Simulation summary

sublimation 1/2 Fe2(C4H14NSi2)4(s) → FeC8H28N2Si4(g) (C4H14NSi2 has SMILES C[SiH](C)[N-][SiH](C)C), P-1 molecular crystal with 1 formula unit in the primitive unit cell; rev-vdW-DF2 (remark: this method missed its lab check on differences between like compounds; the crystal's bond lengths may be wrong, to judge by measurements; this functional's sublimation energies depend on the pseudopotentials); molar enthalpy of sublimation at T = 298 K 182.3 kJ/mol
solid Fe(C5H4SiMe3)2 (C5H4SiMe3 has SMILES C[Si](C)(C)c1cc[cH-]c1), molecular crystal in the P21/c structure, primitive cell of 2 formula units; rev-vdW-DF2 (remark: this method missed its lab check on differences between like compounds; this functional's sublimation energies depend on the pseudopotentials); molar enthalpy of sublimation at T = 298 K 111.5 kJ/mol
solid Co(C7H10N2)2(C8H5F3NO)2 (C7H10N2 has SMILES CN(C)c1ccncc1, C8H5F3NO has SMILES [O-]C(=Cc1ccccn1)C(F)(F)F), P-1 molecular crystal with 1 formula unit in the primitive unit cell; rev-vdW-DF2 (remark: this method missed its lab check on differences between like compounds; a free molecule has an imaginary mode; this functional's sublimation energies depend on the pseudopotentials); molar enthalpy of sublimation at T = 298 K 223.9 kJ/mol
the sublimation Sn3(Me)6S3(s) → Sn3(Me)6S3(g), molecular crystal, space group P21/c, 8 formula units per primitive cell; r2SCAN-D4//rev-vdW-DF2 (remark: the same calculation in rev-vdW-DF2 missed its lab check on differences between like compounds); molar enthalpy of sublimation at T = 298 K 102.8 kJ/mol